## tetragonal Pt8In2As [P4/mmm]
DFT (r2SCAN) results
mean phonon frequency ⟨ω⟩ for Pt atoms: 106 cm⁻¹
mean phonon frequency ⟨ω⟩ for In atoms: 136 cm⁻¹
mean phonon frequency ⟨ω⟩ for As atoms: 191 cm⁻¹

## HfTiSi2O8 [I-4m2]
DFT (r2SCAN) results
mean phonon frequency ⟨ω⟩ for Hf atoms: 171 cm⁻¹
mean phonon frequency ⟨ω⟩ for Ti atoms: 288 cm⁻¹
mean phonon frequency ⟨ω⟩ for Si atoms: 595 cm⁻¹
mean phonon frequency ⟨ω⟩ for O atoms: 510 cm⁻¹